compound; symmetry; system; theory; VBM depth below vacuum [eV]
rhombohedral ordered GeS0.4Se0.4Te0.2(11-20) slab; R3m; 7.8 Å thin film; r2SCAN; 5.10
rhombohedral Cs5CuBi2(11-20) slab; R-3m; 9.7 Å thin film; PBEsol; 2.26
orthorhombic ordered GaP0.2As0.6Sb0.2(010) slab; Imm2; 6.1 Å thin film; r²SCAN+D3(BJ); 4.92
rhombohedral YAuO2(11-20) slab; R-3m; 12.4 Å thin film; SG4; 4.21
CuAsO4; I41md; (110) surface, 9.0 Å film; TM; 7.48
CeTeCl; -; (001) film, about 8 Å thick; HSE06; 6.31
monoclinic ScAlO3(010) slab; P21/m; 11.3 Å thin film; PBEsol; 5.47
monoclinic CoTeBr; C2/m; ultrathin sheet, number of layers: 5; N12-SX; 5.32
cubic Ba2CaTeO6(110) slab; Fm-3m; 11.8 Å thin film; PBEsol; 5.42
SbGaTe3; P21/m; sheet, 1 layer; rVV10; 4.97
MgCdSSe; Cm; (010) surface, 4.2 Å film; HSE06; 6.86
tetragonal Sr2ScO3Cl(100) slab; P4/nmm; 8.1 Å thin film; r2SCAN; 5.10